DFT results

r2SCAN+rVV10 run on triclinic C6H5Cl3KNO5Ru [P-1] finished: hole mass (at 22° from [11−1]) = 9.8 m_e, hole mass (at 6° from [011]) = 37 m_e, hole mass (at 14° from [1−11]) = 38 m_e
r2SCAN+U run on monoclinic SrMgCo2F8 [P2/m] finished: hole mass (at 6° from the normal to the ab plane) = 21 m_e
r2SCAN+rVV10 run on trigonal Cs3CaCd2Br9 [P-3m1] finished: hole mass (in the ab plane) = 1.9 m_e, hole mass (along c) = 2.0 m_e
r²SCAN run on RbHgAlF6 [P312] finished: hole mass (in the ab plane) = 9.9 m_e
r²SCAN run on rhombohedral Na4Cr3NpS8 [R-3m] finished: hole mass (in the ab plane) = 18 m_e
r²SCAN run on rhombohedral lithium hexafluoroaurate [R-3] finished: hole mass (in the ab plane) = 4.2 m_e, hole mass (along c) = 3.1 m_e
r2SCAN+rVV10 run on orthorhombic Ba3BPS7 [Pnma] finished: hole mass (along b) = 0.47 m_e, hole mass (along c) = 10 m_e, hole mass (along a) = 18 m_e
r2SCAN+rVV10 run on orthorhombic KHg(CN)2I [Cmcm] finished: hole mass (along a) = 0.54 m_e, hole mass (along c) = 0.75 m_e, hole mass (along b) = 40 m_e
r²SCAN run on α-dibismuth trimolybdenum dodecaoxide finished: hole mass (at 2° from a) = 1.3 m_e, hole mass (at 2° from the normal to the ab plane) = 2.1 m_e, hole mass (along b) = 4.7 m_e
r2SCAN+U run on tetragonal cerium(III) oxychloride [P4/nmm] finished: hole mass (in the ab plane) = 8.3 m_e
r2SCAN+rVV10 run on Rb4K3O2I3 [Immm] finished: hole mass (along b) = 0.53 m_e, hole mass (along a) = 9.6 m_e
r2SCAN+rVV10 run on tetragonal NH4I [P4/nmm] finished: hole mass (in the ab plane) = 1.9 m_e, hole mass (along c) = 0.66 m_e